r2SCAN+rVV10 shifted to the HSE06 gap gives K$_3$RbCs$_4$Cl$_8$ (R-3m) a direct-transition absorption onset at α = 1 × 10⁴ cm⁻¹ of 6.34 eV, a calculated onset–gap separation (E$_{onset}$ − E$_{gap}$) of 0.04 eV, a direct-transition absorption onset at α = 10 × 10⁴ cm⁻¹ of 6.91 eV, a direct absorption coefficient at 589 nm of 0.00 per μm and a photovoltaic efficiency limit of a 0.5 μm film from direct optical transitions of 0.0 %.

r2SCAN+rVV10 shifted to the HSE06 gap predicts that C12H19BO3 (P-1) has a direct-transition absorption onset at α = 1 × 10⁴ cm⁻¹ of 4.88 eV, a calculated onset–gap separation (E$_{onset}$ − E$_{gap}$) of 0.09 eV, a direct-transition absorption onset at α = 10 × 10⁴ cm⁻¹ of 4.92 eV, a direct absorption coefficient at 589 nm of 0.00 per μm and a photovoltaic efficiency limit of a 0.5 μm film from direct optical transitions of 0.0 %.

r2SCAN+rVV10 shifted to the HSE06 gap gives triclinic H3BO3 (P-1) a direct-transition absorption onset at α = 1 × 10⁴ cm⁻¹ of 9.16 eV, a calculated onset–gap separation (E$_{onset}$ − E$_{gap}$) of 0.98 eV, a direct-transition absorption onset at α = 10 × 10⁴ cm⁻¹ of 9.74 eV, a direct absorption coefficient at 589 nm of 0.00 per μm and a photovoltaic efficiency limit of a 0.5 μm film from direct optical transitions of 0.0 %.

r2SCAN shifted to the HSE06 gap predicts that BiSnO2F (P21/m) has a direct-transition absorption onset at α = 1 × 10⁴ cm⁻¹ of 3.07 eV, a calculated onset–gap separation (E$_{onset}$ − E$_{gap}$) of 0.46 eV, a direct-transition absorption onset at α = 10 × 10⁴ cm⁻¹ of 3.48 eV, a direct absorption coefficient at 589 nm of 0.00 per μm and a photovoltaic efficiency limit of a 0.5 μm film from direct optical transitions of 3.0 %.

r2SCAN shifted to the HSE06 gap gives CsBaB$_3$H$_{12}$ (P2$_1$2$_1$2) a direct-transition absorption onset at α = 1 × 10⁴ cm⁻¹ of 7.37 eV, a calculated onset–gap separation (E$_{onset}$ − E$_{gap}$) of 0.07 eV, a direct-transition absorption onset at α = 10 × 10⁴ cm⁻¹ of 7.58 eV, a direct absorption coefficient at 589 nm of 0.00 per μm and a photovoltaic efficiency limit of a 0.5 μm film from direct optical transitions of 0.0 %.

r2SCAN+U shifted to the HSE06 gap gives CaMnO2 (Pmmn) a direct-transition absorption onset at α = 1 × 10⁴ cm⁻¹ of 4.53 eV, a calculated onset–gap separation (E$_{onset}$ − E$_{gap}$) of 0.74 eV, a direct-transition absorption onset at α = 10 × 10⁴ cm⁻¹ of 5.28 eV, a direct absorption coefficient at 589 nm of 0.00 per μm and a photovoltaic efficiency limit of a 0.5 μm film from direct optical transitions of 0.0 %.

r2SCAN+rVV10 shifted to the HSE06 gap gives GeN$_2$Br$_2$ (C2/m) a direct-transition absorption onset at α = 1 × 10⁴ cm⁻¹ of 3.59 eV, a calculated onset–gap separation (E$_{onset}$ − E$_{gap}$) of 0.44 eV, a direct-transition absorption onset at α = 10 × 10⁴ cm⁻¹ of 3.83 eV, a direct absorption coefficient at 589 nm of 0.00 per μm and a photovoltaic efficiency limit of a 0.5 μm film from direct optical transitions of 0.8 %.

r2SCAN+U shifted to the HSE06 gap predicts that Fe$_2$MnPb$_8$F$_{24}$ (P2$_1$/c) has a direct-transition absorption onset at α = 1 × 10⁴ cm⁻¹ of 2.85 eV, a calculated onset–gap separation (E$_{onset}$ − E$_{gap}$) of 0.02 eV, a direct-transition absorption onset at α = 10 × 10⁴ cm⁻¹ of 4.21 eV, a direct absorption coefficient at 589 nm of 0.00 per μm and a photovoltaic efficiency limit of a 0.5 μm film from direct optical transitions of 2.5 %.

r2SCAN+rVV10 shifted to the HSE06 gap predicts that C$_{10}$H$_8$Cl$_4$O$_6$Pb (C2/c) has a direct-transition absorption onset at α = 1 × 10⁴ cm⁻¹ of 4.71 eV, a calculated onset–gap separation (E$_{onset}$ − E$_{gap}$) of 0.04 eV, a direct-transition absorption onset at α = 10 × 10⁴ cm⁻¹ of 4.85 eV, a direct absorption coefficient at 589 nm of 0.00 per μm and a photovoltaic efficiency limit of a 0.5 μm film from direct optical transitions of 0.0 %.

r2SCAN shifted to the HSE06 gap with spin–orbit coupling predicts that BiMgO$_5$P (P2$_1$/c) has a direct-transition absorption onset at α = 1 × 10⁴ cm⁻¹ of 4.89 eV, a calculated onset–gap separation (E$_{onset}$ − E$_{gap}$) of 0.11 eV, a direct-transition absorption onset at α = 10 × 10⁴ cm⁻¹ of 5.07 eV, a direct absorption coefficient at 589 nm of 0.00 per μm and a photovoltaic efficiency limit of a 0.5 μm film from direct optical transitions of 0.0 %.

r2SCAN+U shifted to the HSE06 gap gives NiGdRbO$_3$ (Cmcm) a direct-transition absorption onset at α = 1 × 10⁴ cm⁻¹ of 3.55 eV, a calculated onset–gap separation (E$_{onset}$ − E$_{gap}$) of 0.07 eV, a direct-transition absorption onset at α = 10 × 10⁴ cm⁻¹ of 5.32 eV, a direct absorption coefficient at 589 nm of 0.00 per μm and a photovoltaic efficiency limit of a 0.5 μm film from direct optical transitions of 1.0 %.

r2SCAN+U shifted to the HSE06 gap gives MnWO4 (Cmcm) a direct-transition absorption onset at α = 1 × 10⁴ cm⁻¹ of 4.72 eV, a calculated onset–gap separation (E$_{onset}$ − E$_{gap}$) of 0.10 eV, a direct-transition absorption onset at α = 10 × 10⁴ cm⁻¹ of 4.77 eV, a direct absorption coefficient at 589 nm of 0.00 per μm and a photovoltaic efficiency limit of a 0.5 μm film from direct optical transitions of 0.0 %.